DFT results

We ran DD-RSH-CAM with spin-orbit coupling on La₃YS₆ [R3̄] and found that its calculated bandgap energy is 4.2 eV.
When MgAlBO₄ [Pnma] is calculated with r²SCAN, the bulk elastic modulus is 180 GPa.
When Mg₂ZnAs₂ [P3m1] is calculated with r²SCAN, the formation energy is -0.6 eV atom⁻¹.
When AlSe [P6₃/mmc] is calculated with strained cells' levels (r2SCAN, without spin-orbit coupling), the hole deformation potential is 4.2 eV.
We ran Boltzmann equation in r2SCAN, with Cd's mass set to 24.3 on ordered Mg₀.₈Cd₀.₂Te [P3m1] (temperature: 300, mass of: Cd, mass: 24.3) and found that its directionally averaged κ_L at 300 K from the r2SCAN phonon BTE with one element's mass altered is 10.31 W m-1 K-1, its lattice thermal conductivity along the most conductive direction at 300 K (BTE, r2SCAN, atomic mass of one element changed) is 10.68 W m-1 K-1, its r2SCAN BTE phonon thermal conductivity κ_ph in the direction of poorest heat conduction at 300 K, with one element assigned a different mass is 9.59 W m-1 K-1, its κ_L,max/κ_L,min at 300 K (r²SCAN, BTE, mass of one element modified) is 1.11, its r2SCAN BTE isotope-pure κ_ph at T = 300 K, averaged over directions, with one element assigned a different mass is 10.73 W m-1 K-1 and its mean phonon Γ/ω at 300 K (r2SCAN BTE, atomic mass of one species altered) is 1.17 %.
We ran r2SCAN+rVV10 on LiTa₂Se₄ [P3̄m1] and found that its volume is 20 A^3/atom.
We ran r²SCAN on Zr₆CoAl₂ [P6̄2m] and found that its formation energy is -0.3 eV atom⁻¹.
We ran r²SCAN on eta carbide (Fe₂C) and found that its calculated bandgap energy is 0.0 eV.
We ran the Boltzmann equation for a metal (on r2SCAN's electron-phonon coupling, with PBEsol's spin-orbit correction) on LaPtCuSn2 [P21/m] and found that its electronic mean free path ℓ at T = 300 K from r²SCAN, with any spin–orbit coupling correction included is 7.4 nm, its ρ_ph(300 K) from r2SCAN with any SOC correction is 23.52 μΩ·cm, its 300 K resistivity of 8-nm-wide square nanowires from r2SCAN, corrected for spin-orbit interaction where applicable is 33.9 μΩ·cm, its r2SCAN Drude scattering time τ of electrons at 300 K, including any SOC correction is 9.6 fs, its ratio of the largest to the smallest principal resistivity is 2.09 and its ρ_ph(300 K) along the most conductive axis is 19.05 μΩ·cm.
We ran r2SCAN+rVV10 on LiRhAl₃ [Cmcm] and found that its G is 65 GPa and its E-modulus is 165 GPa.
We ran HSE on ordered Cd₀.₂Zn₀.₈S [P3m1] and found that its highest principal lattice thermal conductivity at 300 K from the Peierls–Boltzmann equation with the HSE06 hybrid functional is 14.20 W m-1 K-1.
We ran HSE on AgZnGaTe3 [Cm] and found that its formation energy is -0.5 eV atom⁻¹.